Calculations on a monoclinic TlAuI₆(1 0 0) slab (C2/m) (d_slab = 21.6 Å) with PBEsol yield a surface energy γ of 0.18 J/m2.